Compound	Space group	System	Method	Remark	Result	expt.
monoclinic Ga2AlAs3	Pm	-	r2SCAN+D3(BJ)	doubtful: it includes the strain energy of another functional's geometry	E_form -0.5 eV per atom	-
MgAg2SiS4	I-4	neutral Si-on-S antisite, 32-atom cell, from the pure elements	PBE	doubtful: it includes the strain energy of another functional's geometry	formation energy 3.7 eV	-
TiO2(B)	C2/m	neutral titanium monovacancy (6-fold site), supercell of 36 atoms	PBE	-	average outward breathing displacement of the defect's nearest neighbours 0.168 angstrom; displacement d_max of the most displaced host atom 0.383 angstrom	-
MoP	P-6m2	(11-20) surface, 9.6 Å film	PBEsol	-	surface energy σ 2.7 J m⁻²	-
TaNbW2Mo2	Amm2	(010) surface, 4.5 Å film	PBEsol	-	electron work function 4.6 eV	-
trigonal Ge2SbAsTe5	P3m1	iodine substituting for tellurium (next to 3 Ge and 3 Sb), with 20% iodine	rev-vdW-DF2	-	cell length a 4.293 angstrom; lattice constant c 17.10 angstrom; mean dopant–neighbour distance over the 6 closest atoms 3.331 angstrom; relative change in volume per atom 5.143 %	-
K2MoO4	P-1	Ba substituting for K (site 2 of 2), 1 in 8	r²SCAN	-	cell length a 6.091 angstrom; b 6.923 angstrom; lattice constant c 7.473 angstrom; mean dopant–neighbour distance over the 6 closest atoms 2.731 angstrom; relative change in volume per atom 0.813 %	-
monoclinic SnGe3Si2N8	Pm	neutral germanium monovacancy (site 2 of 3), supercell of 28 atoms	optB88-vdW	doubtful: the moment doesn't fit the electron count, so bands are partly filled on this k-mesh	net spin magnetization integrated over the cell 2.886 Bohr magnetons; highest spin magnetic moment among all atomic sites 0.625 Bohr magnetons	-
tetragonal Al	I4/mmm	substitutional zinc, site fraction 1/36	LDA	doubtful: it includes the strain energy of another functional's geometry	ΔE_sub 0.2 eV	-
zinc-blende GaAs	F-43m	(110) surface, 8.0 Å film	HSE06@PBE	-	calculated smallest direct gap 1.875 eV	bulk GaAs (zincblende, F-43m): band gap 1.4 eV
Ni2O3	R-3c	-	HSE06	-	highest spin magnetic moment among all atomic sites 1.177 Bohr magnetons	-
Ru2Ir	-	(0001) film, about 13 Å thick ({111} on the underlying cubic axes), with Fe for the outermost Ru	RPBE	-	total magnetic moment per atom 1.0 μ_B/atom	-
t-HfO2(100) surface	-	film thickness 7.2 Å	r²SCAN	-	calculated band gap 4.2 eV	HfO2 (phase not stated): band gap 6.0 eV (gate oxide)
monoclinic In2Ga2AlP4As	Cm	-	PBEsol	-	calculated band gap 1.0 eV	-
rhombohedral YInAl2O6	R32	-	MACE-MPA-0 (machine-learned potential)	doubtful: the cell and its end members may not have kept one structure	ΔH_mix relative to YAlO3 (R-3c) and InAlO3 (R-3c) 12.31 meV atom⁻¹	-
orthorhombic WTiO4(100) surface	Pmma	film thickness 5.9 Å	PBEsol	-	surface energy σ 1.1 J m⁻²	-